Simulation summary

According to DFT-r2SCAN, orthorhombic RuLiO2 (No. 58) has a density of states at the Fermi level of 0.39 per eV per atom. According to DFT-r2SCAN, Mg2RhAg2 (Cmmm) has a density of states at the Fermi level of 0.26 per eV per atom. At the DFT-r2SCAN level, tetragonal Zn2Ag7Mg3 (No. 139) shows a density of states at the Fermi level of 0.28 per eV per atom. According to DFT-r2SCAN, hexagonal ZnRhLa (No. 189) has a density of states at the Fermi level of 0.45 per eV per atom. According to DFT-r2SCAN, SrCrN2 (Cmce) has a density of states at the Fermi level of 0.14 per eV per atom. At the DFT-r2SCAN level, hexagonal Al3OsY10 (No. 194) shows a density of states at the Fermi level of 0.76 per eV per atom. According to r²SCAN+rVV10, hexagonal NbS2 (No. 186) has a density of states at the Fermi level of 0.49 per eV per atom. At the DFT-r2SCAN level, monoclinic Ir2Mg3Ca2 (No. 12) shows a density of states at the Fermi level of 0.40 per eV per atom. At the DFT-r2SCAN level, La2Au3Zn (Fmmm) shows a density of states at the Fermi level of 0.67 per eV per atom. According to DFT-r2SCAN, tetragonal Sn2MgY (No. 121) has a density of states at the Fermi level of 0.19 per eV per atom. At the DFT-r2SCAN level, SrTl (Pm-3m) shows a density of states at the Fermi level of 0.52 per eV per atom. According to DFT-r2SCAN, cubic MoZr2 (No. 227) has a density of states at the Fermi level of 0.89 per eV per atom. According to DFT-r2SCAN, La6Au5Ga (Immm) has a density of states at the Fermi level of 0.70 per eV per atom. According to r²SCAN+rVV10, triclinic C20H20AsF6O4S12 (No. 2) has a density of states at the Fermi level of 0.081 per eV per atom. At the DFT-r2SCAN level, Y5In2Ge2 (Cmce) shows a density of states at the Fermi level of 0.66 per eV per atom. At the DFT-r2SCAN level, trigonal PtNiSr6 (No. 163) shows a density of states at the Fermi level of 0.63 per eV per atom. According to DFT-r2SCAN, BaNi2Sn2 (P4/nmm) has a density of states at the Fermi level of 0.67 per eV per atom. At the DFT-r2SCAN level, monoclinic Y9LaSi8 (No. 4) shows a density of states at the Fermi level of 0.69 per eV per atom. According to DFT-r2SCAN, La2Ag5Zn12 (R-3m) has a density of states at the Fermi level of 0.36 per eV per atom. At the DFT-r2SCAN level, tetragonal SnGaIn2 (No. 123) shows a density of states at the Fermi level of 0.45 per eV per atom. At the DFT-r2SCAN level, hexagonal Al3Cu2IrSc3 (No. 189) shows a density of states at the Fermi level of 0.77 per eV per atom. According to DFT-r2SCAN, trigonal Al2CuNi3Ti2 (No. 156) has a density of states at the Fermi level of 0.37 per eV per atom. According to DFT-r2SCAN, orthorhombic AuY2Si (No. 38) has a density of states at the Fermi level of 0.33 per eV per atom. According to DFT-r2SCAN, tetragonal Ga2YCa (No. 123) has a density of states at the Fermi level of 0.47 per eV per atom. According to r²SCAN+rVV10, orthorhombic CdAmCsPo3 (No. 63) has a density of states at the Fermi level of 0.43 per eV per atom. According to DFT-r2SCAN, orthorhombic Sn5Pd3Ca2 (No. 36) has a density of states at the Fermi level of 0.29 per eV per atom. According to DFT-r2SCAN, tetragonal PtCo2Hf2 (No. 127) has a density of states at the Fermi level of 0.62 per eV per atom. According to DFT-r2SCAN, orthorhombic GaPd6La2B (No. 59) has a density of states at the Fermi level of 0.42 per eV per atom. At the DFT-r2SCAN level, Zr4In5Al2 (P2/m) shows a density of states at the Fermi level of 0.52 per eV per atom. At the DFT-r2SCAN level, tetragonal Al2CuRh (No. 123) shows a density of states at the Fermi level of 0.33 per eV per atom. According to DFT-r2SCAN, monoclinic Sn6Au3Co (No. 14) has a density of states at the Fermi level of 0.41 per eV per atom. According to DFT-r2SCAN, CoBe2 (Cmcm) has a density of states at the Fermi level of 0.30 per eV per atom.